Computed values

crystal  space group  method  formation energy [eV atom⁻¹]
CdZnGe2As4  I-4  DFT (r2SCAN)  -0.18
Ru₄Al₂Si (ruthenium aluminum silicide)  Pnma, orthorhombic  DFT (r2SCAN)  -0.56